Simulation summary

formula, symmetry, theory, formation energy [eV per atom]
KMg2Cd2P3, R-3m, r2SCAN+rVV10, -0.56
K2SrSn4, Cmcm, DFT (PBE), -0.28